Calculated properties

compound	symmetry	system	method	remark	result
Mn$_{7}$InN$_{2}$ (manganese indium nitride)	P4/mmm	V$_{Mn}$ (q = 0) center (site 3 of 4), 40-atom cell, from the pure elements	HSE06	doubtful: it includes the strain energy of another functional's geometry	E$_{form}$ 0.47 eV
Pb$_{3}$S$_{2}$Se	P4/mmm	Sb$_{Pb}$ center (next to 5 S and 1 Se), 1 in 12	LDA	doubtful: it includes the strain energy of another functional's geometry	substitution energy E$_{sub}$ 1.05 eV
Mg3PdAu	Cmcm	-	PBEsol	-	volume per atom 17.3 Å³/atom
Ti$_{3}$Sn intermetallic	Pm-3m	Lu$_{Sn}$ center, 1 in 8	r²SCAN	-	density of states N(E) averaged over approximately E$_{F}$ ± 0.4 eV 1.307 states/eV per atom